First-principles data

Sn2As2Te5 (space group P-3m1) by r2SCAN+rVV10 -> density 6.42 g/cm³, cohesive energy 2.94 eV/atom
MnBr3 (space group R-3c) by r2SCAN+U+rVV10 -> density 4.68 g/cm³, energy above competing phases 135 meV/atom, states at Fermi level 0.46 per eV per atom